DFT results

[r2SCAN ΔSCF] low-density amorphous InGaZnO4 (5.24 g/cm³), Ga atom (with a share of the trapped electrons; neighbours O at 1.86, 1.87 and 1.92 Å; nearest metal Ga at 2.44 Å; 1.45 Å from the defect) at an O vacancy (charge 0; the missing O was bonded to 2 Ga and 1 Zn; nearest metals Ga at 1.5 Å, Ga at 1.6 Å, Zn at 1.9 Å, Zn at 3.1 Å and Ga at 3.7 Å) (remark: not checked against measurements; a learned potential made the glass): Ga 2p XPS binding energy shift vs. the mean over Ga atoms in the defect-free film = -0.14 eV